{"formula": "aqueous-phase scission of the boron–oxygen bond in B(OH)₂-OB(OH)₂ (a molecular model for B₂O₃) by the F⁻ ion", "case": "3 further explicit waters, etchant at 1 mol/L, associative path", "xc": "ωB97M-V/SMD//B3LYP-D4", "remark": "this method missed its lab check", "G_rel of the reactant complex (RC) at 25 °C, with the infinitely separated reactants set to zero [kJ mol⁻¹]": 12.7, "G(TS1) − G(separated reactants) for B–F formation at 25 °C [kJ mol⁻¹]": 30.4, "relative Gibbs energy of the intermediate adduct (25 °C, separated reactants taken as zero) [kJ mol⁻¹]": 5.4, "Gibbs energy of the B–O cleavage transition state (TS2) at 25 °C measured from the reactants at infinite separation [kJ mol⁻¹]": 67.7, "Gibbs free energy of the product complex relative to the separated reactants at 25 °C [kJ mol⁻¹]": 5.5}
{"formula": "amorphous In-Zn oxide (In:Zn = 1:2)", "case": "O atom (neighbours Zn at 1.93 Å (which has 4 O), Zn at 1.96 Å (4 O), In at 2.05 Å (4 O); 3.01 Å from the defect) with the most spin in its sphere at an O vacancy (charge +1; the missing O was bonded to 1 In and 2 Zn; nearest metals Zn at 1.9 Å, Zn at 1.9 Å, In at 2.1 Å, Zn at 3.3 Å and Zn at 3.4 Å)", "xc": "LAK on r2SCAN geometries", "remark": "not checked against measurements; a learned potential made the glass; this form is never the stable one in HSE06", "isotropic ¹⁷O hyperfine constant a_iso [MHz]": -55.0, "oxygen-17 principal hyperfine parameter A of smallest magnitude [MHz]": -40.7, "¹⁷O hyperfine principal value (intermediate in magnitude) [MHz]": -41.2, "¹⁷O hyperfine principal value (largest in magnitude) [MHz]": -83.0}
{"formula": "the aqueous cleavage of the In-As bond of In(OH)2(H2O)-AsH2 (a cluster model of InAs) by water (helped by NH3)", "case": "3 further explicit waters, etchant at 1 mol/L, a path on which the metal first binds the new group", "xc": "PBE0-D3(BJ)/SMD//B3LYP-D4", "remark": "this method missed its lab check; in ωB97M-V/SMD it lies below a neighboring minimum, so is no barrier from that side; includes the metal's uptake of water; the metal may hold too few waters", "ΔG_TS4 relative to the sum of the isolated reactants (In-As scission, T = 25 °C) [kJ mol⁻¹]": 44.4}
{"formula": "tantalum(IV) carbide (TaC)", "sg": "Fm3̄m", "case": "Co replacing C, rich limits set by the pure elements or spontaneous vacancies, ignoring other compounds", "xc": "r²SCAN", "remark": "not checked against measurements", "Co impurity formation energy in the Ta-rich limit, referenced to bulk Co [eV]": 2.57, "Co impurity formation energy in the C-rich limit, referenced to bulk Co [eV]": 3.20}
{"formula": "elemental silicon (Si)", "sg": "Fd3̄m", "case": "Pt in an interstitial site at the coherent twin boundary with (111) twin plane, charge 0, relative to its lowest site in the bulk", "xc": "HSE06 on r2SCAN geometries (VASP)", "remark": "not checked against measurements", "E_site at d = 1.4 Å from the fault center (next to 6 Si) [eV]": -0.192}
{"formula": "amorphous In-Ga-Zn-O (In:Ga:Zn = 10:1:1)", "case": "In atom (bonded to 5 O at 2.08 to 2.20 Å), defect-free, quenched sample 3", "xc": "r²SCAN", "remark": "such values missed their lab check, which had only other elements; a learned potential made the glass", "¹¹⁵In nuclear quadrupole coupling constant (C_Q) [MHz]": 291, "EFG asymmetry parameter η": 0.17}
{"formula": "amorphous In-Ga-Zn oxide (In:Ga:Zn = 2:1:1)", "case": "O atom (bonded to 2 In and 1 Ga; 2.72 Å from the defect) at an O vacancy holding one H (charge -1; as H on metal; the missing O was bonded to 2 Ga and 1 Zn; nearest metals Ga at 1.7 Å, Ga at 1.9 Å, Zn at 2.4 Å, Ga at 2.6 Å and Ga at 3.7 Å)", "xc": "r²SCAN", "remark": "not checked against measurements; a learned potential made the glass; the structure isn't a minimum in HSE06; metals trap two of the electrons, and in HSE06 such forms are almost never as stable as charge +1; without the cell's charged background, about 0.2 eV higher per unit of positive charge; with the core hole its sign may differ", "O 1s binding energy shift in the initial-state approximation, relative to the O mean in the pristine film [eV]": -0.15, "initial-state chemical shift of the O 1s XPS binding energy from the same atom's defect-free value [eV]": 0.05}
{"formula": "a-Al₂O₃ (7.2 OH/nm²)", "case": "MoO2Cl2 adsorbed on a full inhibitor layer of 1,2-ethanedithiol (bound by ethanedithiol + OH* → C2H5S2* + H2O; 2.7 per nm²), less one molecule per cell,, 1.11 nm² cell", "xc": "optB88-vdW//r2SCAN+rVV10", "remark": "not checked against measurements; one patch of a glass that a learned potential made; the slab has a lower form", "adsorption energy for molecular (undissociated) adsorption, negative if favourable [eV]": -1.51}
{"formula": "gas-phase reaction SbH2(OtBu) → SbH2(OH) + Me2C=CH2", "xc": "CCSD(T)//PBE0-D3(BJ)", "remark": "not checked against measurements", "ΔH(298 K) of reaction [kJ mol⁻¹]": 61.4}
{"formula": "AlBrCl₃* → AlBrCl₂* + Cl* step on the Al-terminated γ-TiAl(110) slab", "xc": "optB88-vdW//rev-vdW-DF2", "remark": "the same calculation in rev-vdW-DF2 missed its lab check; DFT didn't follow the whole path", "activation energy from the adsorbed reactant [eV]": 0.91}
{"formula": "[Co(HPO₄)(H₂O)₅]⁺(aq)", "case": "octahedral, singlet, ligand bound by 1 phosphoryl O, protonated at phosphoryl O; ligand, in any protonation state: phosphate", "xc": "B3LYP-D4/C-PCM with no outer waters", "internuclear distance between the most positively charged H and the O bonded to it [angstrom]": 0.975, "ZPVE [kJ mol⁻¹]": 415.6, "Co coordination number": 6}
{"formula": "a-InGaZnO₄ (cooling rate 270 K/ps)", "case": "O atom (bonded to 2 In and 1 Ga; 2.20 Å from the defect) at interstitial H (charge +1; as a hydroxyl; nearest metals Ga at 2.6 Å, Zn at 2.7 Å, In at 2.7 Å, In at 3.0 Å and In at 3.0 Å)", "xc": "r²SCAN", "remark": "not checked against measurements; a learned potential made the glass; includes a lasting rearrangement of the glass; without the cell's charged background, about 0.2 eV higher per unit of positive charge; with the core hole its sign may differ", "O 1s binding energy shift in the initial-state approximation, relative to the O mean in the pristine film [eV]": 0.17, "initial-state chemical shift of the O 1s XPS binding energy from the same atom's defect-free value [eV]": -0.31}
{"formula": "amorphous In-Ga-Zn-O (In:Ga:Zn = 1:3:2)", "case": "O atom (of a hydroxyl; neighbours Zn at 2.03 Å (which has 5 O), In at 2.11 Å (6 O), Zn at 2.23 Å (6 O); H at 0.967 Å; 0.97 Å from the defect) at interstitial H (charge +1; as a hydroxyl; nearest metals Zn at 2.4 Å, In at 2.4 Å, Zn at 2.5 Å, Zn at 2.7 Å and Zn at 2.7 Å)", "xc": "r²SCAN", "remark": "such values missed their lab check; a learned potential made the glass", "¹⁷O NMR quadrupolar coupling parameter C_Q [MHz]": -6.64, "EFG asymmetry parameter η": 0.73}
{"formula": "α-cristobalite SiO₂(101) surface with 4.9 single silanol groups per nm²", "case": "band of the Si-O stretch of OH bonded to Si (the lower in wavenumber of 2 such; one mode per cell) at the reacting site after the step O-SiH2I* + H2O → O-SiH2(OH)* + HI (earlier: SiH2I2 binds at O-H and loses I as HI), 1.6 nm² cell", "xc": "GGA-PBEsol", "remark": "the product may have lower forms", "avg. bond length (stretching bonds) [angstrom]": 1.657}
{"formula": "clean TiN(100) slab", "case": "C atom (in C5H2F5O2; bonded to 2 F and C) of reacted hexafluoroacetylacetone (enol) (split into C5H2F5O2 (on Ti) and F (on Ti)), coverage 0.86 per nm²", "xc": "r2SCAN ΔSCF on r2SCAN+rVV10 geometries", "remark": "its lab check passed, but had no case like this; other products may be lower", "E_B(C 1s) (E_F = 0, calibrated to one experimental line) [eV]": 288.75}
{"formula": "Si₃N₄ (amorphous, 4.3 NH₂ + 4.3 NH per nm²)", "case": "Cl atom (bonded to Al; accepting 2 H bonds from N) of intact adsorbed AlMe2Cl, coverage 0.86 per nm²", "xc": "r2SCAN ΔSCF on r2SCAN+rVV10 geometries", "remark": "not checked against measurements; one small patch, and a learned potential made the glass; the surface is metastable, as it has a lower form", "core-level Cl 2p3/2 binding-energy shift (relative to Cl bonded to Al in gaseous AlMe2Cl) [eV]": -2.61, "initial-state part of the Cl 2p3/2 shift (relative to Cl bonded to Al in gaseous AlMe2Cl) [eV]": -1.34, "final-state (screening) part of the Cl 2p3/2 shift (relative to Cl bonded to Al in gaseous AlMe2Cl) [eV]": -1.27}
{"formula": "substitutional aluminum on the hafnium site in a monoclinic HfO₂(010) capacitor with two Mo(110) electrodes and 5.6 extra oxygen atoms per square nanometer", "case": "3.3 Å from the electrode's outer plane at interface 1, in the monoclinic HfO2, at a site bonded to 7 O, 9.4×10¹³ per cm²", "xc": "GGA-PBEsol", "remark": "one site in one model; includes another atom's leaving its site", "Bader electron transfer from the defect to the electrode": -0.47, "net Bader charge of the Al atom [e]": 2.52}
{"formula": "gaseous SiCl3N(C(CH3)(NCH3))(CH3)", "case": "10 Pa in 100 Pa of N2", "xc": "unimolecular rate theory on PBE0-D3(BJ)", "remark": "the same calculation in ωB97M-V missed its lab check on main-group rates; faster routes may be missing", "log10 of the summed rate of all one-step unimolecular decomposition pathways in s⁻¹ at 100 °C": -22.5, "log10 of the summed rate of all one-step unimolecular decomposition pathways in s⁻¹ at 200 °C": -15.0, "log10 of the summed rate of all one-step unimolecular decomposition pathways in s⁻¹ at 300 °C": -10.2, "log10 of the summed rate of all one-step unimolecular decomposition pathways in s⁻¹ at 400 °C": -6.7, "temperature at which the total single-step unimolecular decomposition rate constant reaches 0.01 s⁻¹ [°C]": 575}
{"formula": "SiN adsorbate on CoSi₂(111), Si-terminated", "xc": "RPBE//rev-vdW-DF2", "remark": "the same calculation in rev-vdW-DF2 missed its lab check", "formation energy taking NH₃(g), SiH₄(g) and H₂(g) as reference states [eV]": 0.74}
{"formula": "monoclinic ZrO2", "sg": "P21/c", "case": "interstitial O next to interstitial O, charge -2, atom: O with 3 Zr at 2.08 to 2.28 Å and 4 O at 2.40 to 2.62 Å, 2.4 Å from the defect", "xc": "PBEsol ΔSCF on r2SCAN geometries", "remark": "such values missed their lab check", "oxygen 1s core-electron binding energy minus its value at the same site in the defect-free lattice [eV]": -0.86, "O 1s core-level shift with respect to the site-averaged pristine bulk value [eV]": -1.08}
{"formula": "amorphous In-Ga-O with In:Ga = 3:1", "case": "O atom (bonded to 3 In; 2.85 Å from the defect) at an O vacancy holding two H (charge +2; as one H on metal and a hydroxyl; the missing O was bonded to 1 In and 2 Ga; nearest metals Ga at 1.7 Å, Ga at 2.2 Å, In at 2.4 Å, In at 3.2 Å and Ga at 3.4 Å)", "xc": "HSE06 on r2SCAN geometries", "remark": "such values missed their lab check; a learned potential made the glass; includes a lasting rearrangement of the glass", "¹⁷O NMR quadrupolar coupling parameter C_Q [MHz]": 5.69}
{"formula": "amorphous In-Ga-Zn-O (In:Ga:Zn = 2:2:1)", "case": "Zn atom (bonded to 4 O; 3.65 Å from the defect) at interstitial H (charge +1; as a hydroxyl; nearest metals In at 2.5 Å, In at 2.7 Å, In at 2.7 Å, In at 2.7 Å and Zn at 2.7 Å)", "xc": "r²SCAN", "remark": "not checked against measurements; a learned potential made the glass; includes a lasting rearrangement of the glass; without the cell's charged background, about 0.2 eV higher per unit of positive charge; with the core hole its sign may differ", "Zn 1s binding energy shift in the initial-state approximation, relative to the Zn mean in the pristine film [eV]": 0.06, "initial-state chemical shift of the Zn 1s XPS binding energy from the same atom's defect-free value [eV]": 0.11}
{"formula": "oxidative addition reaction IrH(CO)₃ + H₂O → IrH₂(OH)(CO)₃ in the gas phase", "xc": "PW6B95-D3(BJ)//ωB97X-D3(BJ)", "remark": "the same calculation in ωB97M-V missed its lab check on activation energies", "singlet TS enthalpy relative to isolated reactants (T = 298 K) [kJ mol⁻¹]": 146.1}
{"formula": "orthorhombic Hf0.5Zr0.5O2 between TiN(111) electrodes with 5.6 more O per nm²", "case": "O atom (bonded to 2 Hf at 2.10 to 2.20 Å and 2 Ti at 2.23 to 2.41 Å; 2.3 Å from the defect's centre; 1.5 Å into the orthorhombic Hf0.5Zr0.5O2 from the electrode's outer plane that the polarization points towards) at a Ti vacancy (in the electrode's outer plane that the polarization points towards) in a stack", "xc": "LAK ΔSCF on r2SCAN geometries", "remark": "atoms' shifts narrowly missed their lab check; one small model of the interface; the oxide has a head-to-head domain wall", "O 1s chemical shift relative to the same atom in the absence of the defect [eV]": -0.47}
{"formula": "wurtzite zinc monoxide", "case": "Bi replacing Zn, charge +1, no free-carrier scattering, 1e20 defects/cm³, averaged over directions", "xc": "PBEsol (partly with r2SCAN force constants) + T-matrix and Boltzmann transport", "remark": "the same calculation in r2SCAN missed its lab check on dopants that give free carriers; the defect's scattering is probably a little low", "lattice thermal conductivity κ_L at 300 K for a boundary mean free path of 20 nm [W/m-K]": 8.29, "lattice thermal conductivity κ_L at 300 K for a boundary mean free path of 100 nm [W/m-K]": 13.7, "lattice thermal conductivity κ_L at 300 K for a boundary mean free path of 1000 nm [W/m-K]": 18.4}
{"formula": "atomic H adsorbed on fluorinated hexagonal La2O3(0001), with 15.0 F per nm²", "case": "coverage 0.83 per nm²", "xc": "r2SCAN+rVV10", "remark": "not checked against measurements; one of several forms of this termination; the surface is metastable, as it has a lower form", "adsorption energy, defined as E(adsorbate/surface) − E(surface) − E(free adsorbate) [eV]": -0.78, "adsorption energy referenced to half a gas-phase H₂ molecule [eV]": 1.56}
{"formula": "the reaction Al(CH3)3Cl* → Al(CH3)3* + Cl* on Mo(111)", "xc": "optB88-vdW//rev-vdW-DF2", "remark": "this method puts whole depositions too far uphill", "reaction energy with each species adsorbed separately [eV]": -1.48}
{"formula": "gallium monoarsenide (GaAs)", "sg": "F4̄3m", "case": "substitutional Ge solute on the Ga site at a coherent (111) twin boundary, a rotation twin, charge +1, relative to its site in the bulk on the polar fault's lower-energy side", "xc": "PBEsol on rescaled r2SCAN geometries (VASP)", "remark": "not checked against measurements; uncertain by about 0.005 eV from the potential step across the fault", "relative energy of the site in a hexagonally stacked layer 1.2 Å from the fault centre towards the anion-terminated face [eV]": -0.009, "relative energy of the site with local cubic stacking 2.0 Å from the fault midplane on the cation-face side [eV]": -0.008}
{"formula": "C on B's site beside C on N's site in free-standing monolayer h-BN", "xc": "r2SCAN+rVV10", "remark": "the electrons may not be bound; such values missed their lab check", "transition level ε(0/1-) measured from the VBM [eV]": 5.37, "(0/-1) transition level referenced to vacuum [eV]": -0.67}
{"formula": "clean NiSi(010) (Pnma setting, b the shortest axis)", "case": "Al atom (bonded to 3 Cl, and to Si of the surface) of intact adsorbed AlCl3, coverage 0.89 per nm²", "xc": "PBEsol ΔSCF on r2SCAN+rVV10 geometries", "remark": "not checked against measurements; the thin slab distorts; the surface is metastable, as it has a lower form", "E_B(Al 2p3/2) + Φ(adsorbate-free surface) − E_B(Al 2p3/2 of Al bonded to 3 Cl in gas-phase AlCl₃) [eV]": -3.68}
{"formula": "bulk CuCl₂ crystal", "sg": "C2/m", "case": "etch reaction CuCl2(s) + 2 CH3OH(g) → Cu(OCH3)2(g) + 2 HCl(g)", "xc": "rev-vdW-DF2//r2SCAN+rVV10", "remark": "only r2SCAN+rVV10 has a lab check's verdict", "overall reaction energy per removed atom [eV]": 2.78}
{"formula": "isolated neutral Ni–Sb atom pair", "case": "lowest electronic state found, relative to the separate atoms", "xc": "scalar-relativistic ωB97M-V", "remark": "not checked against measurements", "energy relative to the separated atoms at R = 2.2 Å [eV]": -1.715}